DFT results

Crystal  Symmetry  Case  Functional  Remark  Result
LaRhNiGa2  P4/nmm  -  r2SCAN+rVV10  -  formation energy -0.74 eV atom⁻¹
Ni₅Ir₄  I4/mmm, No. 139  neutral Ir vacancy, 27-atom cell, Ni-rich  PET-OMat-S (machine-learned potential)  -  defect formation enthalpy ΔH_f 2.00 eV
ScY₃C₂Se₂  P3m1, No. 156  (112̄0) facet, 5.5 Å film  HISS  -  computed minimum vertical band gap 1.184 eV
ZnAuLaAs₂  P3m1, No. 156  neutral Zn vacancy, 45-atom cell, from the pure elements  vdW-DF-C09  doubtful: it includes the strain energy of another functional's geometry  defect formation enthalpy ΔH_f 1.09 eV
Nb₆C₅N  P3̄1m, No. 162  (101̄0) facet, 4.6 Å film  PET-OMat-S (machine-learned potential)  -  surface energy per unit area 2.97 J/m²
NiRh₄  C2/m, No. 12  -  r²SCAN  doubtful  V/N 13.2 A^3/atom
Mn₂HfP₂  -  film, in (100) orientation,, about 8 Å thick (on the ordered crystal's own axes), with Cr for the outermost Mn  PBEsol  -  electronic density of states near the Fermi level (within about 0.2 eV) 0.808 states/eV per atom; near-E_F spin polarization -24.26 %; highest spin magnetic moment among all atomic sites 1.755 μB
Bi₂Sb₃GaTe₉  Cm, No. 8  2D form, 1 layer  r2SCAN+D4  doubtful  ionization potential 5.17 eV
Ta2W3C5  Amm2  neutral Ta vacancy, 30-atom cell, from the pure elements  LDA  doubtful: it includes the strain energy of another functional's geometry  defect formation enthalpy ΔH_f 5.95 eV
FeHgO  C2/m  -  PBEsol  -  softest optical mode frequency at q = 0 (negative if unstable) 48.74 1/cm
AlIn₄ScN₆  C2, No. 5  -  MGGAC  -  computed maximum bandgap in the neighbourhood of the Fermi energy 1.536 eV; computed E_gap (HOMO-LUMO) 1.536 eV
Ca₄GeTe₅  I4, No. 79  -  optB88-vdW  doubtful: it includes the strain energy of another functional's geometry  formation energy -1.47 eV atom⁻¹
SrMgIn3  I-4m2  (100) surface, 9.3 Å film  MACE-MPA-0 (machine-learned potential)  -  surface energy per unit area 0.58 J/m²
Cu₃Ag₅  P4/mmm, No. 123  Pb at the Ag position (site 2 of 3), 1 in 20  r²SCAN  -  ΔE_sub 0.44 eV
NiMnIn₂O₆  P2₁/c, No. 14  (010) facet, 8.0 Å film  vdW-DF2  -  computed band gap 0.40 eV
In₁₂MgCa₃  P4/mmm, No. 123  neutral Ca vacancy (site 1 of 2), 32-atom cell, from the pure elements  SevenNet-l3i5 (machine-learned potential)  -  defect formation enthalpy ΔH_f 1.69 eV
CdPb₂STe₂  P3̄m1, No. 164  (101̄0) facet, 11.3 Å film  HSE06  -  mean nearest-neighbour (NN) spacing 2.892 angstrom; film thickness (nucleus to nucleus) 10.31 angstrom; minimum distance between any two atoms 2.775 angstrom
CaIrFeGe2  I-4m2  (100) surface, 6.1 Å film  r²SCAN  -  total magnetic moment per atom 0.50 μB per atom
Cs2NbSeCl5  I4mm  (100) surface, 14.6 Å film  r²SCAN  -  ionization potential 6.53 eV
ordered InSe₀.₅S₀.₅  P2/m, No. 10  (100) facet, 18.5 Å film  PBEsol  doubtful  work function 5.19 eV
BiIn₂SbTe₄  P2/m, No. 10  Se at the Te position (next to 2 Bi, 3 In and 1 Sb), 1 in 16  HSE06  -  computed E_gap (HOMO-LUMO) 0.000 eV
B1 CaO  -  Sc at the Ca position, 12.5% Sc  LDA  doubtful  total magnetization of the cell 0.000 μB; highest spin magnetic moment among all atomic sites 0.000 μB
Mg₃N₂  P6₃/mmc, No. 194  C at the N position (5-fold site), 1 in 28  HSE06  doubtful: it includes the strain energy of another functional's geometry  ΔE_sub 4.63 eV
Sc₃Si  Pnma, No. 62  (110) facet, 8.2 Å film  PBEsol  -  work function 3.37 eV